Computed values

DFT-PBE predicts that wurtzite AlP (P63mc) (+3% uniaxial strain along [1-100]) has a strain averaged over the two transverse directions of -0.716 %. rev-vdW-DF2 gives rhombohedral CdPTe<sub>3</sub> (R-3, no. 148) (+1.8% shear strain between [1-100] and [11-20]) a total energy per atom referenced to zero strain of 0.596 meV/atom and a shearing stress of 0.354 GPa. DFT-PBEsol gives tetragonal CsSnClI<sub>2</sub> (P4/mmm, no. 123) (at 4 GPa) a cell volume per atom of 36.3 A^3/atom. MACE-MPA-0 (machine-learned potential) gives AgLiTaNbO6 (R3) (-1% uniaxial strain along [0001]) a cell volume per atom of 12.0 A^3/atom. DFT-PBEsol gives hexagonal Ti<sub>3</sub>SeS<sub>2</sub> (P-6m2, no. 187) a cell volume per atom of 15.0 A^3/atom. EAM (force field) predicts that orthorhombic FePtPd<sub>2</sub>Ni<sub>4</sub> (Pmm2, no. 25) (+1% biaxial strain in the (010) plane) has a total energy per atom referenced to zero strain of 1.171 meV/atom and a mean in-plane stress σ<sub>∥</sub> (positive = tensile) of 1.452 GPa. DFT-PBE gives hexagonal Ti<sub>6</sub>AlSiC<sub>4</sub> (P-6m2, no. 187) (+3% biaxial strain in the (0001) plane) a lattice parameter a of 3.170 Å, a lattice constant c of 17.90 Å, a crystallographic density D<sub>x</sub> of 4.161 g/cm^3, a mean distance to the closest neighbouring atom of 2.250 Å, a minimum distance from Al to its nearest neighbors of 2.911 Å and a maximum distance from Al to its first-shell neighbors of 3.170 Å. Experiment gives unstrained Ti3Si0.5Al0.5C2 (alloy, P63/mmc) a density of 4.35 g/cm³ (polycrystal, 298 K). PET-OMAD-S (machine-learned potential) gives tetragonal TeSO<sub>6</sub> (I4/mmm, no. 139) (at 7.5 GPa) a cell volume per atom of 12.5 A^3/atom.